Simulation summary

| Formula | Symmetry | Functional | Remark | ΔH_mix relative to In2AsP (P3m1) and In2SbP (P3m1) [meV/atom] |
|---|---|---|---|---|
| As2 In6 P3 Sb1 | P31m, no. 157 | hybrid DFT (HSE06) | doubtful: it includes the strain energy of another functional's geometry | 1.552 |